Calculated properties

When Ni_Ti in anatase titanium dioxide (charge -1, spin 1/2, about D2d symmetry, nucleus: Ti with 6 O at 1.85 to 1.99 Å, 3.75 Å from the atom with the most spin, mean of 4 alike) is calculated with HSE06 (remark: hardly checked against measurements for such a metal), the ⁴⁷Ti isotropic hyperfine coupling constant is -0.75 MHz and the A_dip(⁴⁷Ti) (A∥ = A_iso + 2A_dip) is -0.29 MHz.